Formula, System, Theory, Remark, Total energy of the two-hydroxyl configuration minus that of the molecular configuration [eV]
interstitial water molecule (undissociated or as an OH pair) in a-InGaZnO₄, "at a site beside a void where it rests at charge 0 as two hydroxyls, with O bonded to Zn at 2.03 Å, Zn at 2.20 Å, In at 2.29 Å, and O bonded to In at 2.18 Å, In at 2.19 Å", HSE06, "a learned potential made the glass; not checked against measurements, and a related check on crystals missed; one site in one model", -0.37
one added water molecule (whole or as two hydroxyls) in amorphous In-Ga oxide (In:Ga = 1:1), "at a site beside a void where it rests at charge 0 as two hydroxyls, with O bonded to In at 2.15 Å, Ga at 2.19 Å, In at 2.34 Å, and O bonded to In at 2.21 Å, In at 2.29 Å", r2SCAN, "a learned potential made the glass; not checked against measurements, and a related check on crystals missed; one site in one model", -0.22
one added water molecule (whole or as two hydroxyls) in amorphous In-Zn oxide (In:Zn = 1:5), "at a site beside a void where it rests at charge 0 as two hydroxyls, with O bonded to Zn at 1.94 Å, Zn at 1.98 Å, Zn at 2.30 Å, and O bonded to Zn at 1.97 Å, Zn at 2.16 Å, Zn at 2.22 Å", r2SCAN, "a learned potential made the glass; not checked against measurements, and a related check on crystals missed; one site in one model", -1.03